{"formula": "zinc-blende gallium arsenide", "case": "O(As)-Se(As), charge +1, spin 1/2, about Cs symmetry, nucleus: As with 4 Ga at 2.45 to 2.46 Å, 6.22 Å from the atom with the most spin, mean of 2 alike", "xc": "r2SCAN on HSE06 geometries", "remark": "this charge is never the stable one; rough, as it's sensitive to the k-mesh", "quadrupole coupling eQVzz/h of ⁷⁵As [MHz]": -6.37}